DFT results

r2SCAN+SOC predicts that the (001) surface of Ir2Rh (Immm) (4.0 Å film) has a calculated band gap of 0.00 eV.
HSE gives orthorhombic perovskite NaCoF3 (100) (11.2 Å film) (remark: not the ground state) an electron affinity of 2.15 eV.
r2SCAN+SOC predicts that the (100) surface plane of LaPt2ZnSi (lanthanum platinum zinc silicide) (P4/nmm) (6.3 Å film) (remark: doubtful: it includes the strain energy of another functional's geometry) has a surface energy of 1.20 J/m2.
LDA predicts that CsIn3 intermetallic (I-4m2) has a density of states within about 0.4 eV of the Fermi level of 0.163 states/eV per atom.
r²SCAN predicts that ScAl2 intermetallic (Cmmm) has a lattice constant a of 4.464 Å, a lattice constant b of 7.731 Å and a lattice constant c of 3.162 Å.
r²SCAN predicts that the (100) surface plane of BeZnSn2As4 (beryllium zinc tin arsenide) (I-42m) (8.7 Å film) has a surface energy of 0.98 J/m2.
GFN1-xTB (tight binding) predicts that a hafnium dopant on a zirconium site (site 2 of 3) in Zr2S3 (zirconium sulfide) (R-3) (1 in 16) (remark: doubtful: it relaxed to a cell whose proportions differ from the given one's by over 8%) has a density of states within about 0.4 eV of the Fermi level of 2.624 states/eV per atom.
HSE gives an iridium dopant on an indium site in 3R-silver indium oxide (1 in 7) a calculated gap between filled and empty levels of 0.972 eV.
RS-DDH gives a tungsten dopant on a silicon site (site 4 of 5) in 15R-silicon carbide (1 in 35) a calculated widest gap near the Fermi level of 1.393 eV, a calculated gap between filled and empty levels of 1.343 eV, a net spin moment of the cell of 2 μB and a largest spin moment on one atom of 1.327 μB. In the lab, undoped SiC (15R, R3m) shows a band gap of 3.0 eV (indirect).
GGA-PBEsol gives a neutral molybdenum vacancy (next to 3 Co, 10 Mo and 1 Ti) in TiMo6Co intermetallic (C2/m) (24-atom cell) a spin polarisation near the Fermi level of 0.06 %, a net spin moment of the cell of 2.152 μB and a largest spin moment on one atom of 1.194 μB.
r²SCAN gives the (10-11) surface of Cu2Sb3 (R-3c) (5.6 Å film) a work function of 4.62 eV.
PET-OMAD-S (machine-learned potential) predicts that a neutral Au vacancy (site 1 of 2) in ZrAu3 (Pmmn) (32-atom cell, Zr-rich) has a formation energy of 0.74 eV.